DFT results

Task: estimate the DFT-r2SCAN result for Zn4Si3GeO12 (Cm) (remark: doubtful: the cell and its end members may not have kept one structure).
Answer: mixing energy relative to ZnSiO3 and ZnGeO3 in the Ibam structure -0.503 meV/atom